Computed values

## Cu (111), bare, reaction [C4H9S]* + Si(NCO)4 → NCO* + [C4H9S]Si(NCO)3 at a full inhibitor layer of butanethiol (bound by BuSH → C4H9S* + ½ H2; 6.1 per nm²), less one molecule per cell,, lateral cell area: 1.48 nm²
optB88-vdW//r2SCAN+rVV10 results
remark: not checked against measurements
transition-state energy relative to the separated reactants: 1.20 eV
activation barrier from the adsorbed state: 2.15 eV
reaction energy from the separated reactants to the adsorbed products: -0.10 eV
ΔE, separated reactants → separated products: 1.04 eV

## methyl-terminated amorphous SiO2 with residual OH (2.8 Si-CH3 and 1.4 OH per nm²), a model of SiOCH, reaction O-[C3H9Si]* + SiH(NMe2)3 → O-SiH(NMe2)2* + [C3H9Si]NMe2 (SiH(NMe2)3 = tris(dimethylamino)silane) at a full inhibitor layer of (dimethylamino)trimethylsilane (bound by SiMe3(NMe2) + H* → SiC3H9* + C2H7N; 0.7 per nm²), lateral cell area: 1.45 nm²
HSE06-D3(BJ)//r2SCAN+rVV10 results
remark: not checked against measurements; from a constrained structure, not a true saddle; one patch of a glass that a learned potential made; the slab may have a lower form
transition-state energy relative to the separated reactants: 1.19 eV
activation barrier from the adsorbed state: 2.03 eV

## W (110), bare, reaction [C4H7O]* + Mo(cht)(CO)3 → [C4H7O]Mo(cht)(CO)2* + CO (Mo(cht)(CO)3 = tricarbonyl(cycloheptatriene)molybdenum) at a full inhibitor layer of butanal (bound by butanal → C4H7O* + ½ H2; 4.0 per nm²), lateral cell area: 1.48 nm²
r2SCAN+rVV10 results
remark: not checked against measurements; a spectator ligand has slipped on or left its metal; an unconfirmed saddle; the top may be a constrained point on the way into the layer
transition-state energy relative to the separated reactants: 1.64 eV
activation barrier from the adsorbed state: 2.21 eV

## a-HfO2 (6.7 OH/nm²), reaction O-H* + HfCp(OMe)3 → O-Hf(OMe)3* + CpH (HfCp(OMe)3 = (cyclopentadienyl)trimethoxohafnium) at a full inhibitor layer of (dimethylamino)trimethylsilane (bound by SiMe3(NMe2) + H* → SiC3H9* + C2H7N; 2.5 per nm²), less one molecule per cell,, lateral cell area: 1.19 nm²
HSE06-D3(BJ)//r2SCAN+rVV10 results
remark: not checked against measurements; one patch of a glass that a learned potential made
transition-state energy relative to the separated reactants: -0.65 eV
activation barrier from the adsorbed state: 1.03 eV
TS energy on the inhibited surface relative to that on the uninhibited surface, each at its best site: 0.96 eV
reaction energy from the separated reactants to the adsorbed products: -2.34 eV
ΔE, separated reactants → separated products: -1.75 eV